[ωB97M-V/SMD//B3LYP-D4] reaction in which H2O2 oxidises the Ge–Ge bond of the germanium model fragment Ge(GeH3)(OH)F-GeH3 in an aqueous medium, multistep oxidation in 1 M etchant with 3 extra explicit solvent waters (remark: this method missed its lab check): Gibbs energy of the reactant complex relative to the separated reactants (25 °C) = 19.2 kJ/mol, Gibbs energy of the first transition state relative to the separated reactants (Ge-O forms and 2 H transfers, 25 °C) = 67.5 kJ/mol, Gibbs energy of the intermediate relative to the separated reactants (adduct, 25 °C) = 66.2 kJ/mol, Gibbs energy of the second transition state relative to the separated reactants (Ge-O forms, Ge-Ge breaks and O-O breaks, 25 °C) = 119.1 kJ/mol, Gibbs energy of the product complex relative to the separated reactants (25 °C) = -360.7 kJ/mol
[LC-ωPBE-D3(BJ)/SMD//B3LYP-D4] aqueous cleavage of the Si-O bond of Si(C(CH3)3)(CH3)2-OSiH3 (a cluster model of a silylated oxide or low-k film) by F⁻, associative pathway, 3 additional explicit waters, etchant concentration 1 mol/L (remark: this method missed its lab check): Gibbs energy of the reactant complex relative to the separated reactants (25 °C) = 36.5 kJ/mol, Gibbs energy of the first transition state relative to the separated reactants (Si-F forms, 25 °C) = 109.7 kJ/mol, Gibbs energy of the intermediate relative to the separated reactants (adduct, 25 °C) = 109.8 kJ/mol, Gibbs energy of the second transition state relative to the separated reactants (Si-O breaks, 25 °C) = 121.7 kJ/mol, Gibbs energy of the product complex relative to the separated reactants (25 °C) = 63.2 kJ/mol
[LC-ωPBE-D3(BJ)/SMD//B3LYP-D4] cleavage of the Al–N bond by HBr in water for the Al(OH)2(H2O)-NH2 cluster model of AlN, via initial addition of the incoming ligand to the metal, 1 M etchant as a preformed complex, 3 added explicit waters (remark: this method missed its lab check; includes the metal's uptake of water; the metal may hold too few waters): Gibbs energy of the reactant complex relative to the separated reactants (25 °C) = -20.6 kJ/mol, Gibbs energy of the first transition state relative to the separated reactants (Al-Br forms and H transfer, 25 °C) = -0.2 kJ/mol, Gibbs energy of the intermediate relative to the separated reactants (with the bond whole and a new group other than water on the metal, 25 °C) = -3.8 kJ/mol, Gibbs energy of the second transition state relative to the separated reactants (Al-N breaks, 25 °C) = 34.8 kJ/mol, Gibbs energy of the product complex relative to the separated reactants (25 °C) = -16.2 kJ/mol
[PBE0-D3(BJ)/SMD//B3LYP-D4] neutral hydrolysis of the Ti–N bond of TiF3-NH2 (a model cluster for the oxidized titanium nitride surface) in water, model with 3 extra explicit waters, bond hydrolysis in pure water (remark: this method missed its lab check; includes the metal's uptake of water; the metal may hold too few waters): Gibbs energy of the reactant complex relative to the separated reactants (25 °C) = -96.0 kJ/mol, Gibbs energy of the transition state relative to the separated reactants (Ti-N breaks, 25 °C) = -50.2 kJ/mol, Gibbs energy of the product complex relative to the separated reactants (25 °C) = -103.0 kJ/mol